Computed values

uncovered (111) face of palladium, surface Pd atom (bonded to 9 Pd, and to Cl of the adsorbate; 0.1 Å above the adsorbate-free surface's top heavy atom; one of 6 alike) beside the adsorbed product of the step WCl5 → WCl4* + Cl*, surface concentration Γ = 0.95 nm⁻²
functional: r2SCAN ΔSCF on r2SCAN+rVV10 geometries
remark: its lab check passed, but had no case like this; the product may have lower forms
BE(Pd 3d5/2) relative to the Fermi edge with single-line experimental calibration: 334.94 eV
XPS chemical shift of Pd 3d5/2 from the substrate component: -0.14 eV
Pd 3d5/2 core-level shift excluding final-state screening, relative to the same line of the substrate: -0.29 eV
final-state contribution to the Pd 3d5/2 core-level shift relative to the substrate peak: 0.15 eV